First-principles data

PBE+D3(BJ) run on In3 La1 (space group Pm-3m, no. 221), (111) surface, film 5.5 angstroms in thickness finished: DOS within ~0.2 eV of EF = 0.549 states/eV per atom
r2SCAN run on Li1 O2 V1 (space group R-3m, no. 166), (11-20) surface, film 4.1 angstroms in thickness finished: DOS within ~0.2 eV of EF = 0.212 states/eV per atom
LDA run on α-Ti (space group P6₃/mmc, no. 194), (11-20) surface, film 7.3 angstroms in thickness (remark: doubtful) finished: DOS within ~0.2 eV of EF = 1.192 states/eV per atom
AM05 run on Hf1 Rh3 (space group Pm-3m, no. 221), (111) surface, film 6.8 angstroms in thickness finished: DOS within ~0.2 eV of EF = 1.200 states/eV per atom
WC run on rock-salt ZrN (space group Fm-3m, no. 225), (001) surface, film 15.9 angstroms in thickness finished: DOS within ~0.2 eV of EF = 0.316 states/eV per atom
LDA run on Ta2NbCN2 (space group Amm2) finished: DOS within ~0.2 eV of EF = 0.229 states/eV per atom
PBEsol run on TeS3 (space group Im-3m), (111) surface, 8.0 Å film finished: DOS within ~0.2 eV of EF = 0.696 states/eV per atom
PBE run on Cu1 Ga1 Sb2 Se5 (space group P3m1, no. 156), freestanding sheet, 1-layer slab finished: DOS within ~0.2 eV of EF = 0.202 states/eV per atom
WC run on Hf2Au (space group I4/mmm), (110) surface, 6.8 Å film finished: DOS within ~0.2 eV of EF = 1.502 states/eV per atom
PBE run on C1 S1 Ta2, (11-20)-oriented film, thickness t ≈ 8 Å (ordered-cell indices) finished: DOS within ~0.2 eV of EF = 0.481 states/eV per atom
PBE run on Ga3 Pd7 (space group C2/m, no. 12), (010) surface, film 6.2 angstroms in thickness finished: DOS within ~0.2 eV of EF = 0.391 states/eV per atom
LDA run on Co1 Ni2 Si6 (space group Immm, no. 71) finished: DOS within ~0.2 eV of EF = 0.151 states/eV per atom
PBE run on fct CoPt, (110) surface, film 5.6 angstroms in thickness finished: DOS within ~0.2 eV of EF = 1.549 states/eV per atom, spin polarization near the Fermi level = -67.91 %, maximum local spin moment = 2.041 Bohr magnetons
LDA run on mackinawite (FeS), freestanding sheet, 2 monolayers (remark: doubtful) finished: DOS within ~0.2 eV of EF = 0.547 states/eV per atom
PBEsol run on Heusler MnFe₂Si finished: DOS within ~0.2 eV of EF = 0.980 states/eV per atom, average Fermi velocity = 1.345 10⁵ m/s, spin polarization near the Fermi level = 97.36 %, maximum local spin moment = 2.308 Bohr magnetons
rev-vdW-DF2 run on Bi1 Br2 Cr1 S2 (space group Pmm2, no. 25), freestanding sheet, 1-layer slab finished: DOS within ~0.2 eV of EF = 0.222 states/eV per atom, spin polarization near the Fermi level = 99.99 %, maximum local spin moment = 2.951 Bohr magnetons
PBE+D3(BJ) run on BiInSb2Te6 (space group Cm) (remark: doubtful) finished: DOS within ~0.2 eV of EF = 0.070 states/eV per atom
r2SCAN run on C3 Hf1 Ta2, (001)-oriented film, film thickness ~10 Å, {110}-oriented with respect to the parent cubic axes finished: DOS within ~0.2 eV of EF = 0.342 states/eV per atom
PBE run on In (space group Im-3m, no. 229), (111) surface, film 7.7 angstroms in thickness (remark: doubtful) finished: DOS within ~0.2 eV of EF = 0.450 states/eV per atom
PBE run on C4 Pb1 Si4 Sn1 (space group R3m, no. 160), freestanding sheet, 2 monolayers finished: DOS within ~0.2 eV of EF = 0.153 states/eV per atom
PBEsol run on γ-Nb₄N₃, (100) surface, film 8.7 angstroms in thickness finished: DOS within ~0.2 eV of EF = 0.578 states/eV per atom
PBEsol run on Ge1 Ni1, (100)-oriented film, around 8 Å in thickness finished: DOS within ~0.2 eV of EF = 0.569 states/eV per atom
PBE+D3(BJ) run on Cu1 O2 Sn1 (space group P4mm, no. 99), freestanding sheet, 3 monolayers (remark: doubtful) finished: DOS within ~0.2 eV of EF = 0.382 states/eV per atom
r2SCAN+D4 run on Ba1 Mg2 N2 (space group P2/m, no. 10) finished: DOS within ~0.2 eV of EF = 0.207 states/eV per atom